DFT (r2SCAN) predicts that Ca3Pd7Bi4 (space group C2/m) has a volume per atom of 21.8 Å^3/atom.
DFT (r2SCAN) gives SrIn2Ga (space group Amm2) an optical dielectric constant (real part, 633 nm) of -4.8 and an absorptive part ε2 of the complex permittivity for 633 nm light of 30.
DFT (r2SCAN) predicts that the 119Sn Mössbauer spectrum of Ba2PtAg3Sn4 (space group P-4m2) has a mean isomer shift δ with respect to CaSnO3 or SnO2 of 2.06 mm/s.
DFT (r2SCAN) gives LaMg2PtIn (space group I4mm) a ρλ figure of merit along the worst transport axis of 26.1 ×10⁻¹⁶ Ω m².
DFT (r2SCAN) gives La2PdCu3As4 (space group P-4m2) a Vzz(La) of -1.15 ×10²¹ V/m², an asymmetry parameter of the electric field gradient at La of 0.42, a magnitude of e²qQ/h at the La site of 5.70 MHz and a highest zero-field quadrupole resonance frequency of the La nuclei of 1.20 MHz.
r²SCAN+rVV10 shifted to the HSE06 gap gives NaBeInF4 (space group P2_1/m) a photon energy hν at the 1 per micron onset of direct absorption of 4.25 eV, a theoretical E_onset − Eg of 0.37 eV, a photon energy hν at the 10 per micron onset of direct absorption of 4.26 eV, a linear absorption coefficient (direct transitions, 589 nm) of 0.00 per μm and a limiting efficiency of a 0.5-micrometre-thick solar cell based on the direct absorption spectrum of 0.0 %.
DFT (r2SCAN) gives V2CrPt8 (space group C2/m) an electron occupation of the 3d subshell per vanadium atom of 3.8, a centre of gravity of the occupied V 3d states with respect to the Fermi energy of -2.37 eV, an electron occupation of the 3d subshell per chromium atom of 4.9, a centre of gravity of the occupied Cr 3d states with respect to the Fermi energy of -1.97 eV, an electron occupation of the 5d subshell per platinum atom of 8.9 and a centre of gravity of the occupied Pt 5d states with respect to the Fermi energy of -3.78 eV.
DFT (r2SCAN) gives VW (space group Cmmm) a ⟨q_Bader⟩(V) of 0.64 e and a ⟨q_Bader⟩(W) of -0.64 e.
r²SCAN+rVV10 predicts that C10H10O4 (space group P-1) has an effective hole mass along a direction 4° from the a axis of 1.7 m_e, a hole effective mass at 17° from the b axis of 12 m_e and a hole effective mass at 15° from the c* axis of 20 m_e.
DFT (r2SCAN) gives CaPd3F9 (space group Cc) a volume per atom of 14.3 Å^3/atom.
r²SCAN+rVV10 predicts that PtIn2Bi2Se2 (space group C2/m) has a ⟨q_Bader⟩(Pt) of -1.05 e, a ⟨q_Bader⟩(In) of 0.90 e, a ⟨q_Bader⟩(Bi) of 0.48 e and a ⟨q_Bader⟩(Se) of -0.85 e.
r²SCAN+U gives SrCa7Mn8O23 (space group Pm) an E_form of -2.54 eV atom⁻¹.
r²SCAN+U gives SrNiPdO4 (space group Imma) a mean atomic spin moment of nickel including its induced spin density of 2 μ_B.
r²SCAN + spin-orbit coupling predicts that MnHf(AsO4)2 (space group I-4m2) has a magnetic anisotropy energy density of 0.026 MJ/m³ and a magnetic anisotropy ΔE of 0.023 meV per magnetic atom.
r²SCAN+rVV10 gives BaIn2Se4 (space group I422) a volume per atom of 31.0 Å^3/atom.
r²SCAN+rVV10 gives Sr5Ga2As6 (space group Pbam) an electron density-of-states effective mass of 0.61 m_e, an effective density of states in the conduction band at 300 K of 1.2e+19 cm⁻³, a ΔE to next CB of 0.00 eV, a hole effective mass mp* of 0.53 m_e, a hole DOS effective mass of 1.7 m_e and a valence-band effective DOS at 300 K of 5.4e+19 cm⁻³.
r²SCAN shifted to the HSE06 gap gives Ra2YO3Cl (space group P4/nmm) a photon energy hν at the 1 per micron onset of direct absorption of 5.38 eV, a theoretical E_onset − Eg of 0.56 eV, a photon energy hν at the 10 per micron onset of direct absorption of 6.10 eV, a linear absorption coefficient (direct transitions, 589 nm) of 0.00 per μm and a limiting efficiency of a 0.5-micrometre-thick solar cell based on the direct absorption spectrum of 0.0 %.
DFT (r2SCAN) predicts that CaRh4As2 (space group P4_2/mnm) has a spectral extent of optical hyperbolicity of 0.00 eV and an average imaginary part of the interband relative permittivity (800–2500 nm) of 36.
DFT (r2SCAN) gives ScHfAg2Sn2 (space group P3m1) a N(EF) of 0.38 per eV per atom.
DFT (r2SCAN) gives Pd4Sn3 (space group I4/mmm) a spectral extent of optical hyperbolicity of 0.00 eV and an average imaginary part of the interband relative permittivity (800–2500 nm) of 41.
DFT (r2SCAN) predicts that La3Rh2Pd2Sn4 (space group Immm) has an average imaginary part of the interband relative permittivity (800–2500 nm) of 32.
DFT (r2SCAN) gives Y2CoNi (space group Amm2) a shear modulus G of 27.5 GPa, an elastic modulus of 72.6 GPa, a Poisson's ratio σ of 0.32, a density ρ of 5.93 g cm⁻³, a bulk modulus B of 66.0 GPa and an AU of 0.57.
hybrid DFT (HSE06) gives Nb2PdS5 (space group C2/m) a theoretical bandgap of 0.00 eV. In experiments on it, the band gap is 0 eV (a metal, no gap).
DFT (r2SCAN) gives ScCoBC (space group P4/nmm) a L* of 75, an a* coordinate in CIELAB color space of 0.00, a yellowness (b*) of 5 and a C* of 5.